1. Al3PAs2 (Imm2): GGA-PBE density ρ 3.209 g/cc, avg. NN distance rNN 2.419 Å, unit-cell parameter a 3.998 Å, lattice parameter b 11.99 Å, unit cell dimension c 5.652 Å, average distance from the Al site to its 4 nearest neighbors 2.448 Å